- Zn6SeS5 (P31m): MS2 (remark: doubtful: it includes the strain energy of another functional's geometry) energy of mixing ΔE_mix (reference states: ZnS and ZnSe, both in space group P63mc) 6.160 meV per atom